Simulation summary

According to ωB97X-D3(BJ), gaseous GeF2Br2⁻ (doublet, anion of: dibromodifluorogermane) has a Hirshfeld charge on Ge of 0.29 e, a charge on each fluorine atom by Hirshfeld partitioning of -0.29 e, a charge on each bromine atom by Hirshfeld partitioning of -0.35 e, an unpaired spin population on germanium from Hirshfeld analysis of 0.40, a Hirshfeld spin population per F atom of 0.03 and a Hirshfeld spin population per Br atom of 0.27.
According to PBEsol, a native Si interstitial in orthorhombic YSi [Cmcm, #63] (remark: not checked against measurements) has an effective E_f of the defect in stoichiometric material at 300 °C of 2.86 eV.
At the r²SCAN+rVV10 level, an N atom (in C6H16HfN2; bonded to 2 C and Hf; one of 2 alike) of the adsorbed product of the step N-H* + N-Hf(NEtMe)3* → (N)2Hf(NEtMe)2* + HNEtMe (earlier: Hf(NEtMe)4 binds at N-H and loses NEtMe as HNEtMe) on β-Si3N4(0001) with 6.0 NH2 and 6.0 NH per nm² (coverage 0.67 per nm²) (remark: the product may have lower forms) shows a bond length d(N-C) of 1.45 Å, a bond length d(N-Hf) of 2.05 Å and a z coordinate relative to the highest non-hydrogen atom of the slab without adsorbate of 2.3 Å.
At the PBEsol + dilute-defect thermodynamics level, a Co vacancy defect in cubic CoSi [P213, #198] (remark: not checked against measurements) shows an effective defect formation energy in the stoichiometric compound at low temperature of 1.36 eV.
According to HSE06 on r²SCAN geometries, a Zn atom (bonded to 4 O at 1.97 to 2.02 Å) in a-In–Ga–Zn–O with cation ratio In:Ga:Zn = 2:1:3 (defect-free, quenched sample 1) (remark: such values missed their lab check; a learned potential made the glass) has a nuclear quadrupole coupling constant C_Q of ⁶⁷Zn of 21.4 MHz.
At the r²SCAN+rVV10 level, the reaction Si-O + HF → Si-F + H-O of one molecule with one Si-O bond in MgSiO3 in non-crystalline form (at one 1.62 Å bond picked as typical, with the attacked Si bonded to 4 O, and the leaving O to 1 Si and 2 Mg at angles of 98° and 130° to the bond, at the transition state) (remark: a learned potential made the glass; other bonds change too; the highest of 2 saddles) shows a partial charge of the attacked silicon from Bader analysis of 3.24 e, a partial charge (Bader) on the leaving O of -1.45 e, an atoms-in-molecules (AIM) net charge of the molecule's fluorine of -0.90 e and a transferred-H Bader charge of 0.63 e.
At the r²SCAN+rVV10 level, the reaction [C2H5O]* + Mo(cht)(CO)3 → [C2H5O]Mo(cht)(CO)2* + CO (Mo(cht)(CO)3 = tricarbonyl(cycloheptatriene)molybdenum) at a full inhibitor layer of ethanol (bound by EtOH → C2H5O* + ½ H2; 5.9 per nm²), less one molecule per cell, on bare Mo(110) surface (1.54 nm² cell) (remark: not checked against measurements; from a constrained structure, not a true saddle; the reference layer relaxed to a lower form; the top may be a constrained point on the way into the layer) shows a ΔE‡ relative to the separated reactants of 0.73 eV.
At the transition-state theory on r²SCAN+rVV10 level, the reaction B-N + H2O → B-OH + H-N of one molecule with one B-N bond in non-crystalline SiBCN with 8 atom % H (represented by Si28B24N54C8H10) (at one 1.43 Å bond picked as typical, with the attacked B bonded to 3 N, and the leaving N to 3 B at angles of 111° and 123° to the bond) (remark: not checked against measurements; the glass is a bond-switching model; the attacked bond doesn't fully break; no tunnelling or back reaction) shows a log₁₀(k0/s⁻¹) at 25 °C, with the zero-point term absorbed into the prefactor k0 of 13.0, a log₁₀(k0/s⁻¹) at 400 °C, with the zero-point term absorbed into the prefactor k0 of 12.0 and a log₁₀(k0/s⁻¹) at 900 °C, with the zero-point term absorbed into the prefactor k0 of 11.7.
At the r²SCAN+rVV10 level, a freestanding (100)-oriented antipolar Pbca Hf0.5Zr0.5O2 thin film with a thickness of 5 cation layers (indexed on a 10.0 × 5.2 × 5.1 Å cell, Hf and Zr in alternate planes, bare) (remark: not checked against measurements) shows an E_surf (mean of both faces) of 2.32 J/m², an energy difference E − Em (m: bulk monoclinic P21/c phase) of 789.1 meV per cation, an E(parent bulk) − E(monoclinic P21/c bulk) of 21.6 meV per cation and an absolute electrostatic potential energy difference between the vacuum regions on either side of the slab of 0.30 eV.
At the r²SCAN-D4//ωB97X-D3(BJ) level, the dissociative (e,2e) ionization of gas-phase Ni(PH3) to Ni⁺ and neutral PH3 (remark: not checked against measurements) shows a reaction threshold energy from thermochemistry at 0 K of 9.48 eV.
At the r²SCAN level, substitutional Na on the W site in amorphous W2N (mean over sites) (remark: a learned potential made the glass) shows a net Bader charge of Na of 0.74 e, an atoms-in-molecules (AIM) volume of Na of 6.6 Å^3, a Na magnetic moment of 0.0 μB and a shortest interatomic distance from Na of 2.43 Å.
According to HSE06 on r²SCAN geometries, a Zn atom (bonded to 4 O; 3.73 Å from the defect) at an O vacancy holding two H (charge +2; as one H on metal and a hydroxyl; the missing O was bonded to 3 In and 1 Ga; nearest metals Ga at 1.8 Å, In at 2.3 Å, In at 2.5 Å, In at 2.5 Å and Ga at 3.6 Å) in a-In–Ga–Zn–O with cation ratio In:Ga:Zn = 2:1:2 (remark: such values missed their lab check; a learned potential made the glass) has a nuclear quadrupole coupling constant C_Q of ⁶⁷Zn of 18.5 MHz.